PBEsol run on O transport along the Σ9 (221)[1-10] symmetric tilt GB in bcc Mo (remark: the same calculation in r2SCAN missed its lab check; the path in the bulk is nearly flat, and its top is unsure) finished: activation energy in the easiest direction minus the bulk value = 1.40 eV, effective boundary activation energy with segregation, Qgb + E_seg, minus the bulk activation energy (lowest-Q direction) = -1.40 eV